## Ta2Nb4Mo (space group P-1)
r2SCAN results
real relative permittivity (n² − k²) at 633 nm: -3.2
imaginary part of the dielectric constant at a wavelength of 633 nm: 20

## lanthanum palladium phosphide (LaPdP) (space group P-6m2, hexagonal)
r2SCAN results
real relative permittivity (n² − k²) at 633 nm: 9.6
imaginary part of the dielectric constant at a wavelength of 633 nm: 26

## Ti3Ru4Zn intermetallic (space group P4/mmm, tetragonal)
r2SCAN results
real relative permittivity (n² − k²) at 633 nm: 19
imaginary part of the dielectric constant at a wavelength of 633 nm: 28

## lanthanum platinum arsenide (LaPt3As) (space group I4mm, tetragonal)
r2SCAN results
real relative permittivity (n² − k²) at 633 nm: 1.8
imaginary part of the dielectric constant at a wavelength of 633 nm: 10

## YNiPt intermetallic (space group Imma, orthorhombic)
r2SCAN results
real relative permittivity (n² − k²) at 633 nm: -1.3
imaginary part of the dielectric constant at a wavelength of 633 nm: 30

## calcium copper gold germanide (Ca2CuAu4Ge3) (space group P-4m2, tetragonal)
r2SCAN results
real relative permittivity (n² − k²) at 633 nm: -4.4
imaginary part of the dielectric constant at a wavelength of 633 nm: 15

## BaAu2Si (space group I-42d)
r2SCAN results
real relative permittivity (n² − k²) at 633 nm: -2.9
imaginary part of the dielectric constant at a wavelength of 633 nm: 9.2

## ErNiGa2 intermetallic (space group Cmcm, orthorhombic)
r2SCAN results
real relative permittivity (n² − k²) at 633 nm: -3.9
imaginary part of the dielectric constant at a wavelength of 633 nm: 25

## Tb4Co3Ga16 intermetallic (space group P4/mmm, tetragonal)
r2SCAN results
real relative permittivity (n² − k²) at 633 nm: 5.6
imaginary part of the dielectric constant at a wavelength of 633 nm: 31

## YMgBi2 intermetallic (space group P4/nmm, tetragonal)
r2SCAN+rVV10 results
real relative permittivity (n² − k²) at 633 nm: 7.8
imaginary part of the dielectric constant at a wavelength of 633 nm: 21

## Pt6CuZn10 intermetallic (space group P-31m, trigonal)
r2SCAN results
real relative permittivity (n² − k²) at 633 nm: -14
imaginary part of the dielectric constant at a wavelength of 633 nm: 9.8

## CaAg4Sn12 intermetallic (space group Im-3, cubic)
r2SCAN results
real relative permittivity (n² − k²) at 633 nm: -21
imaginary part of the dielectric constant at a wavelength of 633 nm: 24

## Ni3IrGe4 (space group Pm)
r2SCAN results
real relative permittivity (n² − k²) at 633 nm: 4.1
imaginary part of the dielectric constant at a wavelength of 633 nm: 21

## Ba5CaMg6 (space group Immm)
r2SCAN results
real relative permittivity (n² − k²) at 633 nm: -3.3
imaginary part of the dielectric constant at a wavelength of 633 nm: 14

## YRh2Bi2 intermetallic (space group Pmmn, orthorhombic)
r2SCAN results
real relative permittivity (n² − k²) at 633 nm: 0.98
imaginary part of the dielectric constant at a wavelength of 633 nm: 21

## La2Ag4Al5 intermetallic (space group Fmmm, orthorhombic)
r2SCAN results
real relative permittivity (n² − k²) at 633 nm: -2.0
imaginary part of the dielectric constant at a wavelength of 633 nm: 25

## SrLaMg6 intermetallic (space group Amm2, orthorhombic)
r2SCAN results
real relative permittivity (n² − k²) at 633 nm: -12
imaginary part of the dielectric constant at a wavelength of 633 nm: 14

## lithium ruthenium arsenide (LiRuAs) (space group P4/nmm, tetragonal)
r2SCAN results
real relative permittivity (n² − k²) at 633 nm: 16
imaginary part of the dielectric constant at a wavelength of 633 nm: 16

## SrCo2Si (space group R-3m)
r2SCAN results
real relative permittivity (n² − k²) at 633 nm: -3.4
imaginary part of the dielectric constant at a wavelength of 633 nm: 15

## Y6SiP2S3 (space group C2/m, monoclinic)
r2SCAN results
real relative permittivity (n² − k²) at 633 nm: 3.9
imaginary part of the dielectric constant at a wavelength of 633 nm: 6.2

## Sr3Au2Al9 intermetallic (space group Immm, orthorhombic)
r2SCAN results
real relative permittivity (n² − k²) at 633 nm: -2.1
imaginary part of the dielectric constant at a wavelength of 633 nm: 25

## mercury manganese selenide (HgMnSe2) (space group R-3m, rhombohedral)
r2SCAN+rVV10 results
real relative permittivity (n² − k²) at 633 nm: 4.7
imaginary part of the dielectric constant at a wavelength of 633 nm: 14

## lanthanum manganese copper nitride (La2MnCuN) (space group P4/mmm, tetragonal)
r2SCAN results
real relative permittivity (n² − k²) at 633 nm: 0.52
imaginary part of the dielectric constant at a wavelength of 633 nm: 14

## Mg3Rh2Ag2 intermetallic (space group Cmmm, orthorhombic)
r2SCAN results
real relative permittivity (n² − k²) at 633 nm: -10
imaginary part of the dielectric constant at a wavelength of 633 nm: 14

## TiTa4Mo intermetallic (space group C2/m, monoclinic)
r2SCAN results
real relative permittivity (n² − k²) at 633 nm: -3.0
imaginary part of the dielectric constant at a wavelength of 633 nm: 14

## HfZr2 intermetallic (space group Pnma, orthorhombic)
r2SCAN results
real relative permittivity (n² − k²) at 633 nm: -0.57
imaginary part of the dielectric constant at a wavelength of 633 nm: 29

## ScHfIrZn (space group F-43m)
r2SCAN results
real relative permittivity (n² − k²) at 633 nm: -0.59
imaginary part of the dielectric constant at a wavelength of 633 nm: 12

## Mg2RhBi2 intermetallic (space group I41/amd, tetragonal)
r2SCAN+rVV10 results
real relative permittivity (n² − k²) at 633 nm: -5.1
imaginary part of the dielectric constant at a wavelength of 633 nm: 21

## Rh5Ga4Sn (space group P4/mmm)
r2SCAN results
real relative permittivity (n² − k²) at 633 nm: 3.3
imaginary part of the dielectric constant at a wavelength of 633 nm: 15

## Sc6CoRu (space group I4/mmm)
r2SCAN results
real relative permittivity (n² − k²) at 633 nm: 5.2
imaginary part of the dielectric constant at a wavelength of 633 nm: 16

## niobium manganese ruthenium germanide (NbMnRuGe) (space group F-43m, cubic)
r2SCAN results
real relative permittivity (n² − k²) at 633 nm: 36
imaginary part of the dielectric constant at a wavelength of 633 nm: 34

## La6ZnGa5 (space group Immm)
r2SCAN results
real relative permittivity (n² − k²) at 633 nm: -1.5
imaginary part of the dielectric constant at a wavelength of 633 nm: 25